First-principles data

At the r2SCAN level, Fe2SnGe [P-3m1, #164] shows a ρ_calc of 6.59 g/cm^3, a decomposition energy ΔEd (compound minus competing phases) of 67 meV per atom, a crystal binding energy relative to isolated atoms of 4.10 eV per atom and a DOS at EF of 0.40 per eV per atom. According to r²SCAN+U, NiIr2O5 [Cmcm, #63] has a ρ_calc of 9.13 g/cm^3 and a decomposition energy ΔEd (compound minus competing phases) of 288 meV per atom.